Simulation summary

Q: What does r2SCAN give for BaHOBr (space group P6_3mc, No. 186)?
A: The bulk modulus K is 31 GPa.